DFT results

aqueous acid–base equilibrium [SbF2(OH)(H2O)2] ⇌ [SbF2(OH)2]⁻ + H⁺ + H2O / ωB97M-V/SMD//B3LYP-D4 with 12 explicit outer waters plus a DLPNO-CCSD(T) correction found without them (remark: the same calculation in ωB97M-V/SMD missed its lab check; the method's mean absolute error on like measurements is 1.9 log units; a structure keeps a stray imaginary mode) / pKa at 25 °C 4.5
[SiF3(OH)2]⁻ + H2O = [SiF3(OH)3]²⁻ + H⁺ (aqueous) / ωB97M-V/SMD//B3LYP-D4 with 12 explicit outer waters (remark: this method missed its lab check; the method's mean absolute error on like measurements is 1.6 log units) / pKa at 25 °C 11.7 / standard Gibbs energy of reaction at 25 °C 67.0 kJ/mol
the aqueous equilibrium [Al(NH2OH)(H2O)5]³⁺ ⇌ [Al(NH2OH)(OH)(H2O)4]²⁺ + H⁺, ligand, in any protonation state: hydroxylamine / PBE0-D3(BJ)/SMD//B3LYP-D4 with no outer waters and a literature proton hydration energy (remark: the same calculation in ωB97M-V/SMD missed its lab check; the method's mean absolute error on like measurements is 4.1 log units) / pKa at 25 °C -1.4
reaction [Ni(C4H4O6)(H2O)5] ⇌ [Ni(C4H3O6)(H2O)3]⁻ + 2 H2O + H⁺ in aqueous solution, ligand, in any protonation state: L-tartrate / LC-ωPBE-D3(BJ)/SMD//B3LYP-D4 with no outer waters and a literature proton hydration energy (remark: the same calculation in ωB97M-V/SMD missed its lab check; the method's mean absolute error on like measurements is 4.1 log units) / pKa at 25 °C 10.1
acid dissociation [Pb(H2O)6]²⁺ ⇌ [Pb(OH)(H2O)4]⁺ + H2O + H⁺ in water / LC-ωPBE-D3(BJ)/SMD//B3LYP-D4 with no outer waters and a literature proton hydration energy (remark: the same calculation in ωB97M-V/SMD missed its lab check; the method's mean absolute error on like measurements is 4.1 log units) / pKa at 25 °C 7.3
the aqueous equilibrium [Pd(OH)(H2O)3]⁺ ⇌ [Pd(OH)2(H2O)2] + H⁺ / ωB97M-V/SMD//B3LYP-D4 with 12 explicit outer waters plus a DLPNO-CCSD(T) correction found without them (remark: the same calculation in ωB97M-V/SMD missed its lab check; the method's mean absolute error on like measurements is 1.9 log units) / pKa at 25 °C 4.9
dissociation HCN ⇌ CN⁻ + H⁺ in water, ligand, in any protonation state: cyanide / PBE0-D3(BJ)/SMD//B3LYP-D4 with no outer waters and a literature proton hydration energy (remark: the same calculation in ωB97M-V/SMD missed its lab check; the method's mean absolute error on like measurements is 3.8 log units) / pKa at 25 °C 13.5
the aqueous equilibrium [NiCl(H2O)5]⁺ ⇌ [NiCl(OH)(H2O)4] + H⁺ / ωB97M-V/C-PCM//B3LYP-D4 with no outer waters and a literature proton hydration energy (remark: the same calculation in ωB97M-V/SMD missed its lab check) / pKa at 25 °C 11.2
the aqueous equilibrium [ZrF3(OH)(H2O)4] ⇌ [ZrF3(OH)2(H2O)]⁻ + 2 H2O + H⁺ / r2SCAN-D4/SMD//B3LYP-D4 with no outer waters and a literature proton hydration energy (remark: the same calculation in ωB97M-V/SMD missed its lab check; the method's mean absolute error on like measurements is 4.0 log units) / pKa at 25 °C 1.9
acid dissociation [Cu(NH3)(H2O)2]⁺(aq) ⇌ [Cu(NH3)(OH)](aq) + H2O + H⁺(aq) / r2SCAN-D4/SMD//B3LYP-D4 with 12 explicit outer waters (remark: the same calculation in ωB97M-V/SMD missed its lab check; the method's mean absolute error on like measurements is 2.6 log units) / pKa at 25 °C 4.1
dissociation CH4S ⇌ CH3S⁻ + H⁺ in water, ligand, in any protonation state: methanethiolate / PBE0-D3(BJ)/SMD//B3LYP-D4 with 12 explicit outer waters (remark: the method's mean absolute error on like measurements is 1.6 log units; a structure keeps a stray imaginary mode) / pKa at 25 °C 7.3
aqueous-phase deprotonation step [In(C2H6O7P2)(OH)(H2O)3] → [In(C2H5O7P2)(OH)(H2O)3]⁻ + H⁺, ligand, in any protonation state: 1-hydroxyethane-1,1-diphosphonate / ωB97M-V/C-PCM//B3LYP-D4 with no outer waters and a literature proton hydration energy (remark: the same calculation in ωB97M-V/SMD missed its lab check) / pKa at 25 °C -0.4
the aqueous equilibrium [Ni(C2H3N3)(H2O)5]²⁺ ⇌ [Ni(C2H2N3)(H2O)5]⁺ + H⁺, ligand, in any protonation state: 1,2,4-triazole / r2SCAN-D4/SMD//B3LYP-D4 with no outer waters and a literature proton hydration energy (remark: the same calculation in ωB97M-V/SMD missed its lab check; the method's mean absolute error on like measurements is 4.0 log units) / pKa at 25 °C 5.3
acid dissociation [Ca(H2PO4)(H2O)7]⁺ ⇌ [Ca(HPO4)(H2O)7] + H⁺ in water, ligand, in any protonation state: phosphate / PBE0-D3(BJ)/SMD//B3LYP-D4 with no outer waters and a literature proton hydration energy (remark: the same calculation in ωB97M-V/SMD missed its lab check; the method's mean absolute error on like measurements is 4.1 log units) / pKa at 25 °C 7.4
aqueous speciation reaction [SiF(OH)3] + H2O = [SiF(OH)4]^- + H^+ / r2SCAN-D4/SMD//B3LYP-D4 with no outer waters and a literature proton hydration energy (remark: the same calculation in ωB97M-V/SMD missed its lab check; the method's mean absolute error on like measurements is 4.0 log units) / pKa at 25 °C 10.6
the aqueous equilibrium [Cu(C6H5O2)(H2O)3]⁺ ⇌ [Cu(C6H4O2)(H2O)2] + H2O + H⁺, ligand, in any protonation state: catecholate / r2SCAN-D4/SMD//B3LYP-D4 with 12 explicit outer waters (remark: the same calculation in ωB97M-V/SMD missed its lab check; the method's mean absolute error on like measurements is 2.6 log units; a structure keeps a stray imaginary mode; a ligand is largely a radical, so the oxidation state is only formal) / pKa at 25 °C 2.6